Q: What does HSE give for the potassium copper arsenide K2CuAs [Cmcm]?
A: The ΔH_f is -0.4 eV atom⁻¹.